## tetragonal perovskite PbVO3, neutral Va_V
r²SCAN+U results
vacancy-induced change in total magnetic moment: 3 μB

## La5Pd2Sb [I4/mcm]
r²SCAN results
computed E_g: 0.0 eV

## Ba2Zr7O16 [R-3]
HSE06 results
computed smallest valence-to-conduction band separation at the same k-point: 5.67 eV
computed band gap with SOC: 5.43 eV

## alpha-cesium chloride, without spin polarization
r²SCAN results
D_calc: 3.94 g/cm³
cohesive energy: 3.23 eV per atom
measured: CsCl (Pm-3m): cohesive energy 3.35 eV per atom (from formation heats); CsCl (cubic, Pm-3m): density 3.97 g/cm³

## SrMgO2 [Pnma]
r²SCAN results
volume per atom: 14 Å³ per atom

## ordered GeTe0.75S0.25 (10-1) [P2/c]
r²SCAN+rVV10 results
surface energy σ: 0.3 J/m2

## magnesium chromite [Fd-3m]
r²SCAN+rVV10 results
enthalpy of formation: -2.7 eV per atom
measured: formation enthalpy -418.54 kcal/mol, or -2.5928 eV/atom (298 K)

## rock-salt SnTe [Fm-3m], elements: metals
r²SCAN+rVV10 results
lowest formation energy of an A_B + B_A antisite defect pair: 1.56 eV

## Cu2ZnSiTe2S2 [C2]
HSE06 results
computed E_g: 1.8 eV

## Cu3Al (111) [P4/nmm]
r²SCAN results
surface energy σ: 1.4 J/m2

## Sc5Ge3 (0001) [P63/mcm], different surface termination
r²SCAN results
surface energy σ: 1.4 J/m2

## SrNiSn3 (100) [I4mm]
r²SCAN results
E_ads(H) from r2SCAN: -0.197 eV
r²SCAN adsorption energy of CO: -1.53 eV
ΔE(H*) − ΔE(CO*) computed with r2SCAN: 1.33 eV